DFT results

## intermetallic Pt3Au (C2/c)
PW91 results
density of states within about 0.2 eV of the Fermi level: 1.220 states/eV per atom

## TiO2, (110) film, about 13 Å thick
PBE results
electron affinity: 5.24 eV

## α-Ga4GeO8 (C2/m), Sn substituting for Ga (6-fold site), 1 in 8
r2SCAN results
substitution energy: 2.59 eV

## HfZr2N3 (C2/m), (100) surface, 20.6 Å film
PBEsol results
remark: doubtful: it includes the strain energy of another functional's geometry
surface energy: 1.74 J/m2

## hafnium(IV) chloride (P-1), neutral hafnium vacancy, 30-atom simulation cell
PBE+D3(BJ) results
calculated widest gap near the Fermi level: 1.936 eV
calculated gap between filled and empty levels: 1.345 eV

## Cd2AsCl (R3m), (11-20)-oriented surface, 4.4 Å thick film
PBEsol results
ionization energy: 5.59 eV

## α-aluminium oxide, (0001)-oriented surface, 6.6 Å thick film
PET-OMat-S+D3(BJ) (machine-learned potential) results
surface energy: 1.96 J/m2
observed: Al2O3 (R-3c): mean surface energy 1 J/m² (from equilibrium with liquid nickel, sessile drop)

## epsilon-Ag3Sn (Pmmn), (100) surface, 7.3 Å film
PBE results
density of states within about 0.2 eV of the Fermi level: 0.319 states/eV per atom